Computed values

Q: What does BEEF-vdW on rescaled rev-vdW-DF2 geometries give for interstitial O in the subsurface of Al-terminated NiAl(100) (4.5 O/nm² adlayer (3 per cell), weakest-bound atom placed in its most stable position 2.15 to 4.3 Å beneath the surface, all others adsorbed) (remark: the same calculation in rev-vdW-DF2 missed its lab check on pure metals; the layer reconstructs the surface, and other reconstructions may be lower; metastable, as a structure with a displaced host atom lies lower)?
A: The energy relative to O on the surface is 3.18 eV.

Task: estimate the r2SCAN+rVV10 on rescaled rev-vdW-DF2 geometries result for O absorbed interstitially just beneath the CoSi(100) surface with Co/Si termination (least strongly bound atom of the O adlayer (5.1 nm⁻², 4 per cell), lowest-energy site at a depth of up to 2.15 Å, other adatoms remaining on the surface) (remark: the same calculation in rev-vdW-DF2 missed its lab check on pure metals; the slab may have a lower magnetic state).
Answer: energy relative to O on the surface 1.68 eV

Task: estimate the RPBE on rescaled rev-vdW-DF2 geometries result for interstitial O in the W(110) subsurface (least strongly bound atom of the O adlayer (5.3 nm⁻², 3 per cell), lowest-energy site at a depth of up to 2.15 Å, other adatoms remaining on the surface) (remark: the same calculation in rev-vdW-DF2 missed its lab check on pure metals; metastable, as a structure with another adatom moved lies lower).
Answer: energy relative to O on the surface 4.26 eV

Q: What does rev-vdW-DF2 give for interstitial O in the Ru(101̄1) subsurface (4.5 O/nm² adlayer (3 per cell), weakest-bound atom placed in its most stable position 2.15 to 4.3 Å beneath the surface, all others adsorbed) (remark: this method missed its lab check on pure metals)?
A: The energy relative to O on the surface is 3.86 eV.